DFT results

the gas-phase dissociative ionization e⁻ + ZnCl(NEt2) → Zn(NEt2)⁺ + Cl + 2 e⁻ was studied in PBE0-D3(BJ)//ωB97X-D3(BJ) (remark: not checked against measurements), where its 0 K thermochemical threshold energy equals 11.57 eV.

Within harmonic transition-state theory on r2SCAN+rVV10//rev-vdW-DF2, CN* ⟶ C* + N* on RuAl(100) with Al termination (remark: the same calculation in rev-vdW-DF2 missed its lab check on barriers) is found to have a decadic logarithm of the forward rate coefficient in s⁻¹ at 200 °C of -10.3, a decadic logarithm of the forward rate coefficient in s⁻¹ at 300 °C of -6.5, a decadic logarithm of the forward rate coefficient in s⁻¹ at 400 °C of -3.9 and a common logarithm of the rate constant of the back reaction in s⁻¹ per site, at 300 °C and unit coverages of 2.5.